Simulation summary

Crystal  Space group  Case  Theory  Result
Hf₃Mo₃C₄Si₂  P3̄m1, #164  using the Ti₃Mo₃C₄Si₂ cell parameters  PBE  average nearest-neighbour interatomic distance 2.210 angstrom; average first-shell bond length around the Hf site 2.203 angstrom
Fe₄CoPt₅  P4/mmm, #123  uniaxial [100] strain of -2.25%, laterally clamped  PBEsol  average nearest-neighbour interatomic distance 2.615 angstrom; shortest center-to-vertex distance in the Pt coordination polyhedron 2.615 angstrom; maximum first-shell bond length around platinum 2.676 angstrom
K2As4S7  C2/c  on the lattice of K2Sb4S7  r2SCAN  average nearest-neighbour interatomic distance 2.396 angstrom; average first-shell bond length around the As site 2.406 angstrom
Mn₂FePt  P4/mmm, #123  using the Mn₂FeNi cell parameters  PBE  average nearest-neighbour interatomic distance 2.460 angstrom; mean distance between the platinum site and the 8 closest atoms 2.587 angstrom
GeSi₃C  R3m, #160  biaxially strained by +3.6% in the (0001) plane, cell otherwise fixed  PBE  average nearest-neighbour interatomic distance 2.172 angstrom; shortest center-to-vertex distance in the Si coordination polyhedron 1.920 angstrom; maximum first-shell bond length around silicon 2.461 angstrom
WTiO₄  Pmn2₁, #31  +1.2% shear deformation between [010] and [001]  PBE  average nearest-neighbour interatomic distance 1.951 angstrom; shortest center-to-vertex distance in the O coordination polyhedron 1.896 angstrom; maximum first-shell bond length around oxygen 2.114 angstrom
GeVS₂Se₂  -  sheet  PBEsol  average nearest-neighbour interatomic distance 2.388 angstrom; thickness t measured between outermost atomic centres 3.125 angstrom; cell parameter a 3.240 angstrom; cell parameter along the b axis 6.176 angstrom; mean distance between the germanium site and the 6 closest atoms 2.467 angstrom
layered perovskite potassium tetrafluoronickelate  -  +1.5% shear deformation between [100] and [001]  PBE  average nearest-neighbour interatomic distance 2.212 angstrom; shortest center-to-vertex distance in the Ni coordination polyhedron 2.024 angstrom; maximum first-shell bond length around nickel 2.033 angstrom
SmCa  P4/mmm, #123  using the SmLa cell parameters  PBEsol  average nearest-neighbour interatomic distance 3.602 angstrom; mean distance between the calcium site and the 12 closest atoms 3.609 angstrom
Pt₂Ni₂SiGe₃  Pm, #6  +3.38% shear deformation between [001] and [010]  PBEsol  average nearest-neighbour interatomic distance 2.375 angstrom; shortest center-to-vertex distance in the Ni coordination polyhedron 2.337 angstrom; maximum first-shell bond length around nickel 3.078 angstrom
LaAlO₃ (lanthanum aluminum oxide)  Imma, #74  +3.38% shear deformation between [100] and [010]  PBEsol  average nearest-neighbour interatomic distance 2.015 angstrom; shortest center-to-vertex distance in the O coordination polyhedron 1.896 angstrom; maximum first-shell bond length around oxygen 1.907 angstrom
MoReSe₄  Cm, #8  uniaxial [100] strain of -3.6%, laterally clamped  rev-vdW-DF2  average nearest-neighbour interatomic distance 2.517 angstrom; shortest center-to-vertex distance in the Re coordination polyhedron 2.496 angstrom; maximum first-shell bond length around rhenium 2.543 angstrom